TaMo2BC [Pmc21] / HSE06 / computed bandgap energy: 0.00 eV
dolomite (CaMgC2O6) / HSE06 / computed bandgap energy: 7.20 eV